Computed values

wurtzite magnesium oxide (P6_3mc, #186) | DFT (r2SCAN) | Γ-point frequency of the computational cell's topmost phonon branch 584.5 1/cm
Au2Rb4HCl (P2/m, #10) | hybrid DFT (HSE06) | Γ-point frequency of the computational cell's topmost phonon branch 426.2 1/cm
ZnCdMg2Se2S2 (Cm, #8) | DFT (r2SCAN) | Γ-point frequency of the computational cell's topmost phonon branch 341.4 1/cm | Mg2CdZnSe4–Mg2CdZnS4 mixing energy (Cm endmembers as reference) 4.917 meV/atom
antiperovskite InSc3C | DFT-PBEsol | Γ-point frequency of the computational cell's topmost phonon branch 536.7 1/cm | Poisson's ratio (Hill) 0.173 | polycrystalline longitudinal elastic wave velocity vl 6.844 km/s | polycrystalline transverse sound velocity 4.304 km/s | Debye temperature derived from elastic moduli 535.9 K
tetragonal TiSnO3 | DFT-PBEsol | Γ-point frequency of the computational cell's topmost phonon branch 836.4 1/cm
Si4Sn3Ge (P1, #1) | PET-OMAD-S (machine-learned potential) | Γ-point frequency of the computational cell's topmost phonon branch 469.4 1/cm | SiGe–SiSn mixing energy (C2/c endmembers as reference) 12.58 meV/atom
Sn4AgAu (P4/mmm, #123) | PET-MAD-S 1.6 (machine-learned potential) | Γ-point frequency of the computational cell's topmost phonon branch 136.5 1/cm
RbLi2InBr4Cl2 (P-1) | r²SCAN+D3(BJ)-ATM | Γ-point frequency of the computational cell's topmost phonon branch 298.4 1/cm | RbLi2InCl6–RbLi2InBr6 mixing energy (R-3 endmembers as reference) -0.975 meV/atom
Ru2CrV (P4/mmm, #123) | PET-OMat-S (machine-learned potential) | Γ-point frequency of the computational cell's topmost phonon branch 256.0 1/cm
La3HfSc2Ga6 (Cmmm) | PET-MAD-S 1.6 (machine-learned potential) | Γ-point frequency of the computational cell's topmost phonon branch 210.1 1/cm
VWGe (P4/nmm, #129) | MACE-MPA-0 (machine-learned potential) | Γ-point frequency of the computational cell's topmost phonon branch 292.8 1/cm
R-Nb2O5 (C2/m) | PET-OMAD-S+D3(BJ) (machine-learned potential) | Γ-point frequency of the computational cell's topmost phonon branch 865.6 1/cm